Simulation summary

formula	space group	system	functional	remark	result
Ta	Im-3m, no. 229	randomly distributed substitutional Ir on Ta sites, concentration of 3.0 per 100 host sites	PBEsol	-	RMS atomic displacement from lattice sites 0.03 angstrom; ε_max, largest principal strain against the volume-matched perfect crystal, in any cell, ±2 pp 0.2 %
initially unpassivated, dimerized silicon (100) in the buckled p(2×2) structure, after adsorbing 1.7 iodine atoms per nm²	-	reaction I(g) → I(surface), 1.18 nm² surface cell	RPBE//r2SCAN+rVV10	r2SCAN+rVV10 missed its lab check on metals	mean reaction energy between zero coverage and this coverage -2.54 eV
polar orthorhombic (Pca21) Hf0.5Zr0.5O2 with Ba on 3.12% of the cation sites and W on 3.12% of the cation sites	-	stress-free, one quasi-random Hf15Zr15BaWO64 cell, uniform polarization reversal with the polar and spacer layers swapping roles	HSE06 on r2SCAN+rVV10 geometries	-	calculated bandgap (at the transition state) 4.2 eV
HI adsorbed on Al/Sc-terminated Al3Sc(111) precovered with 6.0 I per nm²	-	1.16 nm² cell	RPBE//rev-vdW-DF2	the same calculation in rev-vdW-DF2 missed its lab check on clean surfaces	Ead (negative = bound) 0.04 eV
wurtzite AlN	-	vanadium-on-aluminum substitution, charge -1, spin 3/2, about C1 symmetry, nucleus: V with 4 N at 2.06 to 2.11 Å, part of the defect and with the most spin	PBEsol on HSE06 geometries	not checked against measurements; the sign means little, as η is near 1	quadrupole coupling constant e²qQ/h for ⁵¹V 5.37 MHz
amorphous gallium zinc oxide with an atomic Ga:Zn ratio of 1:1	-	O atom (bonded to 4 Zn; 2.91 Å from the defect) at interstitial H (charge -1; as H on metal; nearest metals Zn at 1.7 Å, Zn at 1.8 Å, Zn at 2.3 Å, Zn at 2.4 Å and Zn at 2.7 Å)	LAK on r2SCAN geometries	such values missed their lab check; a learned potential made the glass; usually not the lowest form at this charge; includes a lasting rearrangement of the glass	C_Q(¹⁷O) 1.90 MHz
gas-phase ion-pair formation e⁻ + Hf(OMe)4(NMe3) → Hf(OMe)3(NMe3)⁺ + OCH3⁻ + e⁻	-	-	ωB97M-V//ωB97X-D3(BJ)	not checked against measurements	0 K thermochemical threshold energy 7.53 eV
a-InGaZnO (In:Ga:Zn = 2:3:1)	-	Ga atom (bonded to 4 O; 3.80 Å from the defect) at an O vacancy (charge 0; the missing O was bonded to 2 In and 2 Ga; nearest metals In at 1.9 Å, Ga at 1.9 Å, Ga at 2.4 Å, In at 2.4 Å and In at 3.6 Å)	r2SCAN	not checked against measurements; a learned potential made the glass; with the core hole its sign may differ	Ga 1s binding energy shift in the initial-state approximation, relative to the Ga mean in the pristine film 0.28 eV; Ga 1s binding energy shift in the initial-state approximation, relative to the same atom without the defect -0.04 eV
amorphous indium gallium oxide with an atomic In:Ga ratio of 1:2	-	O atom (bonded to 2 In and 2 Ga; to 2 In and 1 Ga without the defect; 3.77 Å from the defect) at an O vacancy (charge +2; the missing O was bonded to 3 In and 1 Ga; nearest metals In at 2.3 Å, In at 2.3 Å, Ga at 2.5 Å, In at 2.9 Å and Ga at 3.6 Å)	r2SCAN	such values missed their lab check; a learned potential made the glass; includes a lasting rearrangement of the glass	C_Q(¹⁷O) 3.04 MHz; quadrupolar asymmetry parameter ηQ 0.69
InGaZnO4 (amorphous, surface OH: 6.9 nm⁻²)	-	band of the bend of OH bonded to two Zn (mixed with the bend of OH bonded to Ga; the higher in wavenumber of 2 such; one mode per cell) at the reacting site after the step O-H* + AlMe3 → O-AlMe2* + CH4, cell area 1.2 nm²	r2SCAN+rVV10	such values missed their lab check in r2SCAN+rVV10; one small patch, and a learned potential made the glass; the product may have lower forms	harmonic frequency ω 868 1/cm; ω_harm (D in place of H) 654 1/cm
TaClBr3⁺ formation from gas-phase TaCl2Br3 (e⁻ + TaCl2Br3 → TaClBr3⁺ + Cl + 2e⁻)	-	-	CCSD(T)//ωB97X-D3(BJ)	not checked against measurements	0 K thermochemical threshold energy 10.45 eV
baddeleyite-type HfO2	-	yttrium-on-hafnium substitution next to an oxygen vacancy, O site with Hf coordination number 3 and average bond distance 2.08 Å, supercell moment 1 μB for charge 0, 0 μB for charge -1	DD-r2SCAN	the host also self-traps holes; such values missed their lab check	vertical emission energy for radiative hole capture at charge state -1 4.08 eV; vertical optical ionization energy, hole to the valence band, initial charge state 0 5.97 eV